DFT results

[PET-MAD-S 1.6 (machine-learned potential)] B2PAs (P-4m2, #115): mean κ_lat (T = 300 K) = 360.9 W/m·K, in-plane (⊥ c) lattice thermal conductivity at 300 K = 384.2 W/m·K, c-axis κ_lat at 300 K = 314.3 W/m·K, average κL at 300 K (isotopically pure) = 380.9 W/m·K
[HSE06 hybrid DFT] NiAg2Si (I4/mmm): atomic volume = 14.6 A^3/atom
[r2SCAN meta-GGA] copper zinc tin sulfide (I-42m, #121): lowest optical-branch frequency at the BZ center (negative for an imaginary mode) = 75.28 1/cm
[HSE06 hybrid DFT] CoRuZrSc (P4mm, #99): C13 = 71.97 GPa, C33 = 300.7 GPa, C44 = 73.69 GPa, Voigt-Reuss-Hill Poisson ratio ν_VRH = 0.278, longitudinal wave speed cL in a polycrystal = 5.908 km s⁻¹, vt (polycrystal) = 3.278 km s⁻¹